When GaAl4P2As3 (I-4m2) is calculated with HSE06, the lattice parameter along the a axis is 3.952 Å, the length of lattice vector c is 27.95 Å, the D_calc is 3.534 g/cm^3 and the mean NN distance is 2.414 Å.